Simulation summary

According to PET-OMAD-S (machine-learned potential), cubic GeHf5N8 (space group F-43m, No. 216) has a shear modulus (Hill average) of 99.11 GPa, a Young's modulus (Hill average) of 258.3 GPa, an elastic constant C11 of 337.9 GPa, an elastic constant C12 of 158.9 GPa, an elastic constant C44 of 106.1 GPa and a Poisson's ratio (Hill average) of 0.303. At the MACE-MPA-0 (machine-learned potential) level, cubic Al6Mn2CeLa (space group Fm-3m, No. 225) shows a shear modulus (Hill average) of 62.39 GPa, a Young's modulus (Hill average) of 153.8 GPa, an elastic constant C11 of 236.2 GPa, an elastic constant C12 of 25.61 GPa, an elastic constant C44 of 43.33 GPa and a Poisson's ratio (Hill average) of 0.232. At the PET-MAD-S 1.6 (machine-learned potential) level, monoclinic InSeS (space group P21/c, No. 14) shows a shear modulus (Hill average) of 17.48 GPa, a Young's modulus (Hill average) of 44.62 GPa, a Poisson's ratio (Hill average) of 0.276, a longitudinal speed of sound in a polycrystal of 3.451 km/s, a transverse speed of sound in a polycrystal of 1.919 km/s and an elastic Debye temperature of 213.9 K. At the hybrid DFT (HSE06) level, trigonal NiPdK2H6 (space group P-3m1, No. 164) shows a shear modulus (Hill average) of 13.73 GPa, a Young's modulus (Hill average) of 35.33 GPa, an elastic constant C11 of 39.33 GPa, an elastic constant C12 of 12.54 GPa, an elastic constant C13 of 6.73 GPa and an elastic constant C33 of 152.2 GPa. According to SevenNet-l3i5+D3(BJ) (machine-learned potential), monoclinic GdCsSeS (space group P2/m, No. 10) has a shear modulus (Hill average) of 21.46 GPa, a Young's modulus (Hill average) of 54.00 GPa, a Poisson's ratio (Hill average) of 0.258, a longitudinal speed of sound in a polycrystal of 3.488 km/s, a transverse speed of sound in a polycrystal of 1.991 km/s and an elastic Debye temperature of 210.2 K. According to SevenNet-l3i5+D3(BJ) (machine-learned potential), MgHgZnS3 (space group Imm2) has a shear modulus (Hill average) of 16.91 GPa, a Young's modulus (Hill average) of 46.52 GPa, a Poisson's ratio (Hill average) of 0.375, a longitudinal speed of sound in a polycrystal of 4.214 km/s, a transverse speed of sound in a polycrystal of 1.884 km/s and an elastic Debye temperature of 224.3 K. At the PET-OMAD-S (machine-learned potential) level, tetragonal LiCu2Sc3 (space group P4/mmm, No. 123) (constrained to the Sc3Cu2Zn lattice) shows a shear modulus (Hill average) of 32.46 GPa, a Young's modulus (Hill average) of 84.06 GPa, an elastic constant C11 of 105.5 GPa, an elastic constant C12 of 63.06 GPa, an elastic constant C13 of 52.89 GPa and an elastic constant C33 of 77.95 GPa. At the EAM (force field) level, monoclinic PdNi2Pt4Fe (space group Pm, No. 6) shows a shear modulus (Hill average) of 62.85 GPa, a Young's modulus (Hill average) of 172.7 GPa, a Poisson's ratio (Hill average) of 0.374, a longitudinal speed of sound in a polycrystal of 4.347 km/s, a transverse speed of sound in a polycrystal of 1.953 km/s and an elastic Debye temperature of 276.4 K. According to MACE-MPA-0 (machine-learned potential), trigonal FeMnCsCl6 (space group P312, No. 149) (remark: not the ground state) has a shear modulus (Hill average) of 6.82 GPa, a Young's modulus (Hill average) of 18.07 GPa, an elastic constant C11 of 32.12 GPa, an elastic constant C12 of 13.95 GPa, an elastic constant C13 of 8.51 GPa and an elastic constant C33 of 28.95 GPa. According to MACE-MPA-0 (machine-learned potential), trigonal GaIn2La3 (space group P-3m1, No. 164) has a shear modulus (Hill average) of 16.43 GPa, a Young's modulus (Hill average) of 44.25 GPa, an elastic constant C11 of 77.88 GPa, an elastic constant C12 of 37.31 GPa, an elastic constant C13 of 27.67 GPa and an elastic constant C33 of 91.91 GPa. At the MACE-MPA-0 (machine-learned potential) level, orthorhombic Al3InSbAs3 (space group Pmm2, No. 25) shows a shear modulus (Hill average) of 27.23 GPa, a Young's modulus (Hill average) of 71.29 GPa, a Poisson's ratio (Hill average) of 0.309, a Vickers hardness (empirical estimate) of 4.112 GPa, a longitudinal speed of sound in a polycrystal of 4.801 km/s and a transverse speed of sound in a polycrystal of 2.524 km/s. At the SevenNet-l3i5 (machine-learned potential) level, hexagonal ZnCaGe (space group P63/mmc, No. 194) shows a shear modulus (Hill average) of 24.21 GPa, a Young's modulus (Hill average) of 62.87 GPa, an elastic constant C11 of 105.5 GPa, an elastic constant C12 of 43.68 GPa, an elastic constant C13 of 34.12 GPa and an elastic constant C33 of 58.28 GPa.